Within r2SCAN, tetragonal NbTiSrKO$_6$ [P4mm] is found to have a density of 4.82 g/cm³ and a cohesive energy of 6.19 eV/atom.

Within r2SCAN+rVV10, rhombohedral bismuth(III) iodide (spin polarization neglected) is found to have a density of 5.70 g/cm³ and a cohesive energy of 2.24 eV/atom. Experimentally, BiI3 (R-3) has a density of 5.778 g/cm³ (293 K) and a cohesive energy of 1.62 eV per atom (heats of formation).

Within PBE, tetragonal Y$_2$CaAs$_2$ [P4/mbm] is found to have a density of 4.96 g/cm³, a cohesive energy of 4.42 eV/atom and a states at Fermi level of 0.23 per eV per atom.

monoclinic caesium chromium tribromide (CsCrBr$_3$) [C2/c] was studied in PBE, where its density equals 4.07 g/cm³, its energy above competing phases equals 55 meV/atom and its cohesive energy equals 2.95 eV/atom.